Calculated properties

We ran RPBE on Ti substituting for Al at the coincidence interface of NiAl(110) with Ru(0001) (one solute atom per 0.93 nm², matched at 8:15 surface cells, rotated by 30°, Ru strained by -0.2% and -2.2%) (remark: the same calculation in r2SCAN missed its lab check; an idealized interface, with no sites tried inside the Ru; the conductor would break within itself first) and found that its Rice-Wang strengthening energy per solute atom (positive = strengthening, negative = embrittling), solute remaining on the Ru surface is 1.54 eV.

When tantalum atom replacing aluminum at the Σ3 [11̄0](112) symmetric tilt grain boundary in RhAl of CsCl type (one solute atom per 0.87 nm²) is calculated with PBEsol (remark: not checked against measurements), the Rice-Wang change in work of separation per solute atom, solute at its most stable site on either fracture surface (negative if embrittling) is -0.26 eV.

We ran PBEsol on S on an Al site at the Al-terminated θ-CuAl₂(001)/Ta-terminated WC-type TaN(0001) coincidence interface (one solute atom per 1.08 nm², matched at 3:15 surface cells, rotated by 15°, TaN strained by 0.1% and -3.7%) (remark: the same calculation in r2SCAN missed its lab check; an idealized interface, with no sites tried inside the TaN; the conductor would break within itself first; the fracture surfaces are metastable) and found that its Rice-Wang ΔW_sep per solute, solute retained on the cleaved TaN surface (< 0 embrittling) is -2.96 eV.

When Cr at the coincidence interface of Rh(111) with β-Si3N4(0001) (one solute atom per 1.56 nm², matched at 25:3 surface cells, rotated by 30°, Si3N4 strained by 2% and 2%) is calculated with PBEsol (remark: the same calculation in r2SCAN missed its lab check; an idealized interface, with no sites tried inside the Si3N4; the fracture surfaces are metastable), the Rice-Wang strengthening energy per solute atom (positive = strengthening, negative = embrittling), solute remaining on the Rh surface is -0.19 eV.